Calculated properties

Compound	Symmetry	Case	Theory	Remark	Result
4H-SiC	P63mc	P on Si's site next to a vacancy of C, 4H polytype, charge +1, on the C site with 4 Si at 1.88 to 1.90 Å and the Si site with 4 C at 1.89 to 1.90 Å, atom: C with 1 P at 1.86 Å and 3 Si at 1.88 to 1.90 Å, 1.9 Å from the defect	DFT-r2SCAN	the vacancy's electrons may be shared out unevenly	ground-state Bader charge of C -2.46 e; C Bader charge variation ΔQ with respect to the perfect lattice 0.27 e
bare RuAl(110)	-	C atom (bonded to H, 2 C and Ru; C-C 1.44 to 1.46 Å, C-Ru 2.12 Å; one of 2 alike) of intact adsorbed Ru(EtCp)2, coverage 1.00 per nm²	r²SCAN on r²SCAN+rVV10 geometries	partly dissociated, with a bond stretched by over 18%; at best metastable, as a reacted form is lower	ground-state Bader charge of C -0.13 e; Bader charge of C with the core hole (hole charge included) -1.17 e; adsorbate Bader electron gain in the core-hole state (overstates charge transfer) 0.88
hydroxylated α-cristobalite SiO2(101) (single silanols, 4.9 OH/nm²)	-	C atom (in C3H8AlO2; bonded to H, O and 2 C) of the adsorbed product of the step O-AlMe(OiPr)* + H2O → O-Al(OH)(OiPr)* + CH4 (earlier: AlMe2(OiPr) monomer binds at O-H and loses Me as CH4), adsorbed at a surface density of 0.61 × 10¹⁴ per cm²	r²SCAN on r²SCAN+rVV10 geometries	the product may have lower forms	ground-state Bader charge of C 0.52 e; Bader charge of C with the core hole (hole charge included) -0.57 e; adsorbate Bader electron gain in the core-hole state (overstates charge transfer) 0.08
clean Ru(0001)	-	C atom (bonded to 3 H and C; one of 2 alike) of intact adsorbed AlMe2(OiPr), adsorbed at a surface density of 0.99 × 10¹⁴ per cm²	r²SCAN on r²SCAN+rVV10 geometries	at best metastable, as a reacted form is lower	ground-state Bader charge of C 0.07 e; Bader charge of C with the core hole (hole charge included) -1.10 e; adsorbate Bader electron gain in the core-hole state (overstates charge transfer) 0.43; spread of the C 1s initial-state shifts across like atoms (highest minus lowest) 0.16 eV
clean AlN(10-10)	-	C atom (in C2H3O2; bonded to 3 H and C) of reacted acetic acid (split into C2H3O2 (on Al) and H (on N)), adsorbed at a surface density of 1.08 × 10¹⁴ per cm²	r²SCAN on r²SCAN+rVV10 geometries	other products may be lower	ground-state Bader charge of C 0.01 e; Bader charge of C with the core hole (hole charge included) -1.11 e; adsorbate Bader electron gain in the core-hole state (overstates charge transfer) 0.13
p(2×2) asymmetric-dimer reconstruction of clean Si(100)	-	C atom (bonded to 3 H and Si; one of 3 alike) of intact adsorbed SiMe3Cl, adsorbed at a surface density of 0.85 × 10¹⁴ per cm²	r²SCAN on r²SCAN+rVV10 geometries	at best metastable, as a reacted form is lower	ground-state Bader charge of C -0.78 e; Bader charge of C with the core hole (hole charge included) -1.43 e; adsorbate Bader electron gain in the core-hole state (overstates charge transfer) 0.14; spread of the C 1s initial-state shifts across like atoms (highest minus lowest) 0.23 eV
bare α-Al2O3(0001)	-	C atom (bonded to H and 2 C; one of 4 alike) of intact adsorbed benzotriazole, coverage 0.73 per nm²	r²SCAN on r²SCAN+rVV10 geometries	less sure, as electrons probably drifted into a level that the hole pulls down	Bader charge of C with the core hole (hole charge included) -1.23 e; adsorbate Bader electron gain in the core-hole state (overstates charge transfer) 0.11
bare Ir(111)	-	C atom (in C2H5Zn; bonded to 2 H, C and Zn) of reacted ZnEt2 (split into C2H5Zn (on Ir) and C2H5 (on Ir)), coverage 0.98 per nm²	r²SCAN on r²SCAN+rVV10 geometries	other products may be lower	ground-state Bader charge of C -0.27 e; Bader charge of C with the core hole (hole charge included) -1.12 e; adsorbate Bader electron gain in the core-hole state (overstates charge transfer) 0.61
gaseous acetaldehyde (MeCHO)	-	C atom (bonded to 3 H and C), isolated molecule	r²SCAN on r²SCAN+rVV10 geometries	-	ground-state Bader charge of C 0.01 e; Bader charge of C with the core hole (hole charge included) -1.10 e
clean TiN(100)	-	C atom (bonded to 2 H, O and C) of intact adsorbed EtOH, adsorbed at a surface density of 0.86 × 10¹⁴ per cm²	r²SCAN on r²SCAN+rVV10 geometries	-	ground-state Bader charge of C 0.49 e
bare Co(0001)	-	C atom (in C7H10Pt; bonded to H, 2 C and Pt) of reacted Pt(MeCp)Me3 (split into C7H10Pt (on Co) and 2 × CH3 (on Co)), coverage 1.19 per nm²	r²SCAN on r²SCAN+rVV10 geometries	other products may be lower	ground-state Bader charge of C -0.13 e; Bader charge of C with the core hole (hole charge included) -1.17 e; adsorbate Bader electron gain in the core-hole state (overstates charge transfer) 0.86
gaseous hydrogen cyanide (HCN)	-	C atom (bonded to H and N), single molecule in vacuum	r²SCAN on r²SCAN+rVV10 geometries	-	ground-state Bader charge of C 0.89 e; Bader charge of C with the core hole (hole charge included) -0.09 e
β-Si3N4(0001) (6.0 NH2/nm², 6.0 NH/nm²)	-	C atom (bonded to 3 F and C; C-F 1.34 to 1.35 Å, C-C 1.53 Å) of intact adsorbed hexafluoroacetylacetone (enol), adsorbed at a surface density of 0.67 × 10¹⁴ per cm²	r²SCAN on r²SCAN+rVV10 geometries	at best metastable, as a reacted form is lower	ground-state Bader charge of C 1.78 e
hydroxylated wurtzite ZnO(0001), with 5.6 bridging OH per nm²	-	C atom (bonded to H and 2 C; one of 5 alike) of intact adsorbed aniline, coverage 0.92 per nm²	r²SCAN on r²SCAN+rVV10 geometries	the slab has an unscreened polarization field; a bond of the surface opens	ground-state Bader charge of C -0.06 e; Bader charge of C with the core hole (hole charge included) -1.27 e; adsorbate Bader electron gain in the core-hole state (overstates charge transfer) 0.19; spread of the C 1s initial-state shifts across like atoms (highest minus lowest) 0.37 eV
OH-terminated m-ZrO2(-111) (4.5 bridging OH nm⁻²)	-	C atom (in C3H5O2; bonded to 2 O and C) of reacted EtCOOH (split into C3H5O2 (on Zr) and H (on O)), adsorbed at a surface density of 0.75 × 10¹⁴ per cm²	r²SCAN on r²SCAN+rVV10 geometries	other products may be lower	ground-state Bader charge of C 1.65 e
clean W(110)	-	C atom (bonded to 2 C and S, and to W of the surface) of intact adsorbed PhSH, adsorbed at a surface density of 0.88 × 10¹⁴ per cm²	r²SCAN on r²SCAN+rVV10 geometries	at best metastable, as a reacted form is lower	ground-state Bader charge of C -0.35 e; Bader charge of C with the core hole (hole charge included) -1.23 e; adsorbate Bader electron gain in the core-hole state (overstates charge transfer) 0.96
bare C54-TiSi2(001)	-	C atom (bonded to O and 2 C) of intact adsorbed hexafluoroacetylacetone (enol), coverage 0.64 per nm²	r²SCAN on r²SCAN+rVV10 geometries	the thin slab distorts; the surface is metastable, as it has a lower form	ground-state Bader charge of C 0.57 e; Bader charge of C with the core hole (hole charge included) -0.45 e; adsorbate Bader electron gain in the core-hole state (overstates charge transfer) 0.78
OH-terminated m-HfO2(-111) (terminal OH: 2.3 nm⁻², bridging OH: 2.3 nm⁻²)	-	C atom (in C6H15O3Si; bonded to 3 H and C; one of 3 alike) of the adsorbed product of the step O-H* + Si(OEt)4 → O-Si(OEt)3* + EtOH, adsorbed at a surface density of 0.76 × 10¹⁴ per cm²	r²SCAN on r²SCAN+rVV10 geometries	the product may have lower forms	ground-state Bader charge of C 0.05 e; Bader charge of C with the core hole (hole charge included) -1.07 e; adsorbate Bader electron gain in the core-hole state (overstates charge transfer) 0.10; spread of the C 1s initial-state shifts across like atoms (highest minus lowest) 0.07 eV
clean NiAl(110)	-	C atom (bonded to 2 O and C) of intact adsorbed EtCOOH, adsorbed at a surface density of 1.08 × 10¹⁴ per cm²	r²SCAN on r²SCAN+rVV10 geometries	-	ground-state Bader charge of C 1.58 e; Bader charge of C with the core hole (hole charge included) 0.34 e; adsorbate Bader electron gain in the core-hole state (overstates charge transfer) 1.03
bare Mo(110)	-	C atom (bonded to 2 H and C, and to 3 Mo of the surface) of intact adsorbed C2H4, coverage 0.89 per nm²	r²SCAN on r²SCAN+rVV10 geometries	at best metastable, as a reacted form is lower	ground-state Bader charge of C -0.52 e; Bader charge of C with the core hole (hole charge included) -1.23 e; adsorbate Bader electron gain in the core-hole state (overstates charge transfer) 0.71
Rh (rhodium metal)	Fm-3m, cubic	carbon interstitial migration, highest saddle point along the three-dimensional migration path, C with 4 Rh in its first coordination shell	DFT-r2SCAN	-	q_Bader(C) -0.42 e; C Bader volume 6.9 Å³
a-InGaZnO4 functionalized with OH at 6.9 groups/nm²	-	C atom (bonded to 3 H and Si; one of 2 alike) of intact adsorbed SiMe2(NMe2)2, adsorbed at a surface density of 0.86 × 10¹⁴ per cm²	r²SCAN on r²SCAN+rVV10 geometries	one small patch, and a learned potential made the glass; the surface is metastable, as it has a lower form; a bond of the surface opens	ground-state Bader charge of C -0.84 e; Bader charge of C with the core hole (hole charge included) -1.46 e; adsorbate Bader electron gain in the core-hole state (overstates charge transfer) 0.11; spread of the C 1s initial-state shifts across like atoms (highest minus lowest) 0.28 eV
pristine Si0.5Ge0.5(100) with buckled dimers in a p(2×2) arrangement	-	C atom (in C3H9Si; bonded to 3 H and Si; one of 3 alike) of reacted SiMe3Cl (split into C3H9Si (on Ge) and Cl (on Si)), adsorbed at a surface density of 0.82 × 10¹⁴ per cm²	r²SCAN on r²SCAN+rVV10 geometries	one random arrangement of the alloy; other products may be lower	ground-state Bader charge of C -0.72 e; Bader charge of C with the core hole (hole charge included) -1.39 e; adsorbate Bader electron gain in the core-hole state (overstates charge transfer) 0.36; spread of the C 1s initial-state shifts across like atoms (highest minus lowest) 0.11 eV